{"compound": "tetragonal Cu4HfSe4", "space_group": "I-42m", "method": "r2SCAN meta-GGA", "shear modulus [GPa]": 31, "tensile modulus [GPa]": 81}
{"compound": "tetragonal La2Pd2O5", "space_group": "P4_2/m", "method": "r2SCAN meta-GGA", "shear modulus [GPa]": 57, "tensile modulus [GPa]": 151}